DFT results

Within PBEsol+D3, Sb substituting for Si in stishovite (SiO2) [P42/mnm] (1 in 8) (remark: doubtful) is found to have a net spin magnetisation per cell of 0.452 μB and a maximum spin magnetic moment on a single atom of 0.141 μB. Within LDA, a sheet of ZrTe2 [P-3m1] (2 layers) is found to have a work function φ of 5.14 eV. An ultrathin sheet of InGaSeTe [R3m] (2-layer-thick film) was studied in rev-vdW-DF2 (remark: doubtful: the cell isn't fully relaxed), where its EA equals 4.26 eV. Experiment gives Si0.5Ge0.5 (alloy, amorphous) an optical gap of 1.45 eV (film, hydrogenated a-Si,Ge:H, about 50 at.% Ge, glow discharge, Tauc plot). SiGe [P3m1] was studied in LDA, where its theoretical maximum gap around the Fermi energy equals 0.422 eV and its theoretical E_gap (HOMO-LUMO) equals 0.422 eV. Within PBEsol, NiAl3 [C2/m] is found to have a separation of the closest pair of atoms of 2.550 angstrom. In experiments on bulk AlP (F-43m), the smallest direct gap is 3.62 eV. The (1 1 0) facet of zinc-blende AlP [F-43m] (slab thickness = 7.8 Å) was studied in PBE+D3(BJ), where its theoretical direct band gap equals 1.809 eV. Within r2SCAN, the (0 0 1) facet of LuGaO3 [C2/m] (slab thickness = 17.9 Å) is found to have an EA of 4.31 eV. An ultrathin sheet of AsSbSeTe2 [R3m] (3-layer-thick film) was studied in HSE06@PBE (remark: doubtful), where its ionization potential (IP) equals 4.76 eV. Germanium incorporated on the silicon sublattice (GeSi) in beta-Si3N4 (site fraction 1/12) was studied in PBE (remark: doubtful: it includes the strain energy of another functional's geometry), where its substitution energy equals 2.60 eV. FeCoB [Fmmm] was studied in MACE-MPA-0 (machine-learned potential), where its volume per atom equals 8.9 Å³/atom. Within PET-OMat-S (machine-learned potential), the (110) surface of WGeSi [I4mm] (11.6 Å film) is found to have a surface energy per unit area of 1.70 J m⁻². Within PBEsol, the (110) surface of ScVSi4 [F222] (4.1 Å film) is found to have a surface energy per unit area of 1.44 J m⁻².